Calculated properties

According to DFT (r2SCAN), RhPtCu₂Zn₄ [No. 139] has a bulk modulus B of 159 GPa.
According to DFT (r2SCAN), Ba₂GdRuO₆ [No. 225] has a bulk modulus B of 147 GPa.